{"compound": "Ta2ZnN4", "space_group": "Fd-3m", "method": "GGA-PBEsol", "bulk modulus [GPa]": 221}
{"compound": "AlW2RuN4", "space_group": "P3m1", "method": "GGA-PBEsol", "bulk modulus [GPa]": 266}
{"compound": "CdRbP", "space_group": "P63/mmc", "method": "vdW-DF3-opt1", "bulk modulus [GPa]": 33}
{"compound": "Cd3Zn2Se2S2Te", "space_group": "Imm2", "method": "Stillinger-Weber (force field)", "bulk modulus [GPa]": 63}